Mg2CdHgSe4 (space group I-4, tetragonal) | r²SCAN | density: 5.086 g cm⁻³ | avg. NN distance rNN: 2.593 angstrom | cell parameter a: 6.038 angstrom | c-axis lattice parameter: 12.13 angstrom | mean separation ⟨d⟩ between selenium and its 4 closest neighbors: 2.620 angstrom
AgHgF6 (space group P-1), neutral F vacancy (site 3 of 3), 32-atom cell, from the pure elements | r²SCAN (remark: doubtful: it includes the strain energy of another functional's geometry) | ΔEf: 0.82 eV
RuPt(110) (space group P4/nmm, tetragonal), 7.6 Å film | HSE06 | calculated Eg: 0.00 eV
Pd6AlCd (space group P4/mmm) | RPA@r2SCAN (remark: doubtful: the cell and its end members may not have kept one structure) | mixing enthalpy with respect to Pm-3m Pd3Cd and Pm-3m Pd3Al: 6.609 meV per atom
SrMg4La5 (space group P4/mmm, tetragonal), neutral Mg-on-La antisite defect (MgLa) (13-fold site), 40-atom cell | OFR2 | density of states within about 0.4 eV of the Fermi energy: 1.186 states/eV per atom
FePdNi3 (space group P-1, triclinic) | PET-OMat-S (machine-learned potential) | atomic volume: 12.0 A^3/atom
Zr5SnSb2 (space group C2/c, monoclinic), neutral Zr vacancy (VZr) (site 1 of 3), 32-atom cell, from the pure elements | PBEsol | ΔEf: 1.90 eV
SnGe5C2 (space group Pmm2) | GFN1-xTB (tight binding) | atomic volume: 16.5 A^3/atom
InSiTe3 (space group P-31m, trigonal), two-dimensional (2D) nanosheet, 1 layer | rev-vdW-DF2 | CBM depth below vacuum: 4.58 eV
Hf2TiInC (space group P4/mmm, tetragonal), neutral C vacancy (VC), 30-atom cell | r²SCAN | average nearest-neighbor outward relaxation at the defect site: -0.043 angstrom | maximum host-atom displacement Δr_max: 0.079 angstrom
Y4Ga2N, (001)-oriented film, about 15 Å thick (on the ordered crystal's own axes) | HSE06 | calculated Eg: 0.00 eV
Na2CdSiSe4(100) (space group I-4, tetragonal), 13.4 Å film | PBEsol | surface energy: 0.23 J/m^2
Rb2KTaNb2O9 (space group P3m1) | HSE06 | hole conductivity effective mass (directional harmonic mean): 1.639 m_e | elastic stiffness constant C11: 218.4 GPa | elastic stiffness constant C12: 73.82 GPa | elastic stiffness constant C13: 37.93 GPa | elastic stiffness constant C33: 219.3 GPa | elastic stiffness constant C44: 21.31 GPa
Co5Ga6(001) (space group Immm, orthorhombic), 12.0 Å film | SOGGA | workfunction: 4.73 eV
Hf4Co7Ge6 (space group Im-3m, cubic), vanadium substituting for Co (6-fold site), 1 in 14 | r2SCAN+rVV10 | density of states within about 0.4 eV of the Fermi energy: 0.468 states/eV per atom
K2TeBr4I2(001) (space group C2/m, monoclinic), 6.4 Å film | PBEsol | calculated Eg: 1.99 eV
La3In3Ga (space group P-1), neutral Ga vacancy, 28-atom cell, from the pure elements | LDA (remark: doubtful: it includes the strain energy of another functional's geometry) | ΔEf: 2.13 eV
Sr2IrAuIn4(010) (space group Amm2, orthorhombic), 11.2 Å film | r2SCAN+SOC | density of states within about 0.2 eV of the Fermi energy: 0.602 states/eV per atom
Sn2Ge3Se2Te3 (space group R3m, rhombohedral) | PBEsol | atomic volume: 26.2 A^3/atom
Sc6RuP2 (space group P-62m, hexagonal) | MACE-MPA-0 (machine-learned potential) | E_f: -0.86 eV atom⁻¹
GdPtSi, (110) film, about 7 Å thick, with Pd for the outermost Pt | HSE06 | density of states within about 0.2 eV of the Fermi energy: 0.399 states/eV per atom | DOS spin polarization near EF: 23.41 % | largest single-site spin moment (m_max): 7.148 Bohr magnetons
Sr3VN3 (space group Cmcm, orthorhombic), neutral vanadium vacancy (Vac_V), 28-atom cell | PBEsol+DMFT | largest screened d-shell local moment in the paramagnetic phase: 0.778 Bohr magnetons | maximum equal-time d-shell moment: 1.684 Bohr magnetons
Zn5SSe2Te2 (space group Cm) | r²SCAN | E_f: -0.73 eV atom⁻¹
Ga2Al2TeSeS2 (space group Pm, monoclinic) | RPA@r2SCAN | mixing enthalpy with respect to P3m1 GaAlTeS and P3m1 GaAlSeS: 3.815 meV per atom
CrAl(101) (space group P4/nmm, tetragonal), 10.6 Å film | r²SCAN | avg. NN distance rNN: 2.422 angstrom | extent of the slab's atomic coordinates along the surface normal: 9.306 angstrom | closest atom–atom distance: 2.201 angstrom
Mg2Au3Bi (space group P4/mmm) | MS1 (remark: doubtful: it includes the strain energy of another functional's geometry) | E_f: -0.43 eV atom⁻¹
NaCl-type tin telluride | mBEEF | calculated HOMO-LUMO energy gap ΔEHL: 0.043 eV
Fr2TlRhF6 (space group Fm-3m, cubic) | r²SCAN | cell parameter a: 9.309 angstrom
URhAl (space group P-62m, hexagonal) | mBEEF | density of states within about 0.4 eV of the Fermi energy: 1.510 states/eV per atom | DOS spin polarization near EF: 55.92 % | largest single-site spin moment (m_max): 2.085 Bohr magnetons [lab value: ordered moment 0.94 μB (ZrNiAl type, for U, polarized neutron diffraction)]
WIr2Al (space group P4/mmm), (110) surface, 10.0 Å film | HSE12s+SOC | density of states within about 0.2 eV of the Fermi energy: 0.464 states/eV per atom
Mo3VTe8 (space group P-6m2, hexagonal), Sb substituting for Te (Sb_Te) (site 3 of 4), 1 in 24 | HSE06 (remark: doubtful: it includes the strain energy of another functional's geometry) | substitutional energy: 1.28 eV
SiSn (space group Pmna), Al substituting for Sn, 1 in 16 | r²SCAN | cell parameter a: 4.113 angstrom | lattice parameter b: 8.532 angstrom | c-axis lattice parameter: 5.992 angstrom | doped-site bond distance d_avg, averaged over the 4 nearest neighbours: 2.603 angstrom | volumetric strain based on volume per atom: -1.366 %